Simulation summary

A (010) slab of Mg3SeS2 [Immm] (top layer Mg3SeS2, then Mg3SeS2, from the bulk band edges) was studied in r²SCAN, where its electron affinity χ equals 2.35 eV.
Nickel-vacancy-assisted migration of nickel-site magnesium in fcc Ni was studied in r²SCAN, where its energy barrier for three-dimensional migration equals 1.31 eV, its energy of the highest saddle point for an impurity jump equals 0.45 eV, its diffusion activation energy Q equals 2.66 eV, its vacancy formation energy E_f equals 1.52 eV and its solute-vacancy binding energy (positive when binding is favorable) equals 0.17 eV. When Ni (Fm-3m) is measured, the activation energy of diffusion is 56 kcal/mol, or 2.43 eV (for Mg, below 1 at% Mg).
A (010) slab of dittmarite-type KMgPO4·H2O (top layer K, then O, from the bulk band edges) was studied in HSE06, where its ionization energy equals 6.01 eV.
Hf2TiN2 [C2/m] was studied in r²SCAN, where its shortest Ti–N distance equals 2.04 Å and its shortest Hf–N distance equals 2.19 Å.
Within r²SCAN, the (001) surface of AgZn2GaSe4 [I-42m] (ending in half a plane of Zn over 2 Se, from the bulk band edges) is found to have an electron affinity χ of 4.24 eV.
Within r2SCAN with HSE06 band edges, BaZn2(AsO4)2 [P21/c] (remark: only lower bounds) is found to have a p-type pinning level above the valence band edge of 1.49 eV and an n-type pinning energy below the conduction band minimum of 0.58 eV.
Within HSE06, the Be_Ga-Li_Ga complex in alpha-GaN is found to have a binding energy (positive = bound) for Fermi energy at mid-gap of -0.45 eV and a binding energy (positive = bound) for Fermi energy at the conduction band edge of -0.91 eV.
Within r²SCAN, a (10-11) slab of Mg3Ir [P63cm] (top layer Ir, then 2 Mg) is found to have a workfunction of 3.73 eV.
Within r2SCAN with HSE06 band edges, a Te_Zn center in zincospiroffite (Zn2Te3O8) (remark: further charges may be stable) is found to have a zero-phonon line energy E_ZPL for capture of a hole by the defect with charge -2 of 2.68 eV, a Franck-Condon shift dFC for capture of a hole by a center of charge -2 of 0.75 eV, an average phonon energy ⟨ħω⟩ for hole trapping at a defect of charge -2 of 49 meV, a lower limit on the Huang–Rhys factor for hole capture by a center of charge -2 of 15.3, a classical barrier for nonradiative hole capture in charge state -2 of 1.25 eV and a PL peak position for radiative hole capture by the -2 charge state of 1.93 eV.
A (001) slab of As2TeSe2 [C2/m] (top layer As, then Se and Te, from the bulk band edges) was studied in HSE06, where its electron affinity χ equals 4.06 eV.
N on Se's site in CuP2Se [Pbca] was studied in HSE06, where its ε(0/-1) − Ev equals 0.64 eV and its Ec − ε(0/-1) equals 0.82 eV.
A (001) slab of Ni3Mo2O8(SeO3) [P-1] (top layer O, then 2 O, from the bulk band edges) was studied in HSE06, where its ionization energy equals 7.90 eV.
A (0001) slab of Y6TeO12 [R-3] (top layer 3 O, then 3 O and 3 Y, from the bulk band edges) was studied in HSE06, where its ionization energy equals 7.24 eV.
A V_F center in cubic AlF3 was studied in DD-RSH-CAM (remark: The perfect crystal gains by a distortion that a defect or a carrier set off in another calculation, so it is probably unstable at 0 K, and these numbers are for the undistorted form), where its ε(+1/0) − Ev equals 10.82 eV, its Ec − ε(+1/0) equals 4.49 eV, its ε(0/-1) − Ev equals 11.32 eV and its Ec − ε(0/-1) equals 4.00 eV.
Within r2SCAN with HSE06 band edges, a V_Bi center in monazite-type BiAsO4 is found to have a ZPL energy for electron capture by the -2 charge state of 3.46 eV, a Franck–Condon shift for electron capture at charge -2 of 1.35 eV, an average vibrational quantum for electron capture by a centre of charge -2 of 57 meV, a classical barrier for nonradiative electron capture in the -2 charge state of 0.82 eV, an emission peak energy for radiative electron capture in charge state -2 of 2.10 eV and an emission FWHM at room temperature for electron capture in charge state -2 of 0.73 eV.
Within r2SCAN with HSE06 band edges, a H_i center in Li2MgSi [P-43m] (at the defect's most favorable μ limit) is found to have a formation energy with the Fermi level at midgap of 1.31 eV.
A W_Bi center in Aurivillius-phase Bi2W2O9 [Pbcn] was studied in HSE06, where its ε(+3/+2) − Ev equals 2.57 eV and its Ec − ε(+3/+2) equals 0.99 eV.
A (101) slab of orthorhombic Gd2TiO5 (top layer O, then Ti) was studied in r²SCAN, where its γ_surf equals 1.09 J m⁻².
A Cs_Ba center in Dion–Jacobson layered perovskite CsBa2Ta3O10 (at the defect's most favorable μ limit) was studied in r2SCAN with HSE06 band edges (remark: further charges may be stable), where its formation energy E_f of the defect with charge +1 for a Fermi level at the top of the valence band equals 2.92 eV, its formation energy E_f of the defect with charge 0 for a Fermi level at the top of the valence band equals 2.31 eV and its formation energy E_f of the defect with charge -1 for a Fermi level at the top of the valence band equals 3.01 eV.
Within r²SCAN, a self-trapped electron in Cu2BeSiS4 [I-42m] (remark: no self-trapped carrier was found) is found to have a self-trapping energy of 0.00 eV.
Se on Te's site in Nb3Sb2Te5 [I-43m] (site 8c at 0.34 0.34 0.34, in the growth that favours it most) was studied in r2SCAN with HSE06 band edges, where its formation energy E_f of the defect with charge 0 for a Fermi level at the top of the valence band equals 0.48 eV and its formation energy E_f of the defect with charge -2 for a Fermi level at the top of the valence band equals 3.28 eV.
An As_i center in A-type La2O3 was studied in r2SCAN with HSE06 band edges (remark: further charges may be stable), where its ε(+5/+3) − Ev equals 1.10 eV, its Ec − ε(+5/+3) equals 4.19 eV, its ε(+3/-1) − Ev equals 2.92 eV, its Ec − ε(+3/-1) equals 2.37 eV, its ε(-1/-3) − Ev equals 3.69 eV and its Ec − ε(-1/-3) equals 1.60 eV.
The (001) surface of Y5Cu3 [P4/mmm] (ending in Y over Cu and Y) was studied in r²SCAN, where its workfunction equals 3.22 eV.
A (10-11) slab of SrCa2P2 [P-3m1] (top layer Ca, then P) was studied in r2SCAN+rVV10, where its γ_surf equals 0.66 J m⁻².
Within r²SCAN, a (001) slab of K2NaCo(CN)6 [P21/c] (top layer N, then K and C) is found to have a filled surface-state position with respect to the VB maximum of 0.26 eV and an azimuthally averaged tensile surface stress of 0.0 N/m.
Within r²SCAN, the (20-1) surface of Ti7P4 [C2/m] (ending in P over Ti) is found to have a workfunction of 3.60 eV.
A F_O center in trirutile ZnTa2O6 (8j position, fractional coordinates 0.3, 0.3, 0.32, at the defect's most favourable allowed chemical potentials) was studied in r2SCAN with HSE06 band edges (remark: further charges may be stable), where its formation energy E_f of the defect with charge +1 for a Fermi level at the top of the valence band equals -2.98 eV.
Within r²SCAN, a (010) slab of GeO2 [Pna21] (top layer O, then Ge, O and O) is found to have a calculated Eg(surface) of 2.83 eV.
A (100) slab of Ni2Mn3O8 [C2/m] (top layer Ni, then 4 O) was studied in r2SCAN+U, where its azimuthally averaged tensile surface stress equals -1.2 N/m.
Within HSE06, the Nb_Hf-F_i complex in monoclinic HfO2 (remark: Nb_Hf–F_i can rearrange into a lower defect; the host may rearrange around F_i(0); F_i can rearrange into a lower defect) is found to have a binding energy (positive = bound) for (Nb_Hf-F_i) (q = +1) formed from Nb_Hf (q = +1) + F_i (q = 0) of 0.05 eV.
Within r²SCAN, a (10-10) slab of Mn2Fe(CN)6 [P-31m] (top layer 2 N, then Mn) is found to have an energy of the lowest unoccupied surface state below the CBM of 0.11 eV and an azimuthally averaged tensile surface stress of -0.2 N/m.
Ba2MgAs2 [Cmc21] was studied in r2SCAN+rVV10 with HSE06 band edges, where its p-type pinning level above the valence band edge equals -0.25 eV and its n-type pinning energy below the conduction band minimum equals -0.34 eV.